Simulation summary

CsNdTe₂ in No. 166 by MACE-MPA-0 (machine-learned potential) → energy of formation -1.45 eV per atom
MgCd₇O₈ in No. 160 by DFT-PBE → energy of formation -1.16 eV per atom
Hf3Si3N8 in Imm2 by DFT (r2SCAN) (remark: doubtful) → energy of formation -1.31 eV per atom
BeMg₃O₄ in No. 8 by MACE-MPA-0 (machine-learned potential) → energy of formation -2.69 eV per atom
Cs₂PbGeI₆ in No. 123 by DFT (LDA) (remark: doubtful: it includes the strain energy of another functional's geometry) → energy of formation -1.27 eV per atom
4H-SnS₂ by PBE+D3 → energy of formation -0.50 eV per atom [experimental value: SnS2 (P-3m1): formation enthalpy -167 kJ/mol, or -0.577 eV/atom (298 K)]
SrHgPBr in No. 25 by MACE-MPA-0+D3(BJ) (machine-learned potential) → energy of formation -0.96 eV per atom
AlB2P3 in Cmcm by DFT (LDA) → energy of formation 0.13 eV per atom
TaW₂Mo in No. 47 by PET-MAD-S 1.6 (machine-learned potential) → energy of formation -0.09 eV per atom
TiMoSi2 in P21/m by MACE-MPA-0 (machine-learned potential) (remark: doubtful: it relaxed to a cell whose proportions differ from the given one's by over 8%) → energy of formation -0.52 eV per atom
VMnAlC in No. 156, P3m1-ordered, unlike-pair fraction 17% by DFT-PBEsol (remark: doubtful: it includes the strain energy of another functional's geometry) → energy of formation -0.40 eV per atom
BaSnO₃ in No. 194 by rev-vdW-DF2 (remark: doubtful: it includes the strain energy of another functional's geometry) → energy of formation -2.20 eV per atom
BaSrTi₂O₆ in No. 225 by DFT-PBE (remark: doubtful: it includes the strain energy of another functional's geometry) → energy of formation -3.10 eV per atom
GdSn₃ in No. 123 by DFT-PBEsol → energy of formation -0.58 eV per atom [experimental value: GdSn3 (AuCu3 type, Pm-3m): formation enthalpy -49.65 kcal/mol]
Zr₁₀AlCd₆Sn in No. 162 by SevenNet-l3i5 (machine-learned potential) → energy of formation -0.14 eV per atom
Sn₂GeSi in No. 160 by DFT (r2SCAN) (remark: doubtful: it includes the strain energy of another functional's geometry) → energy of formation 0.10 eV per atom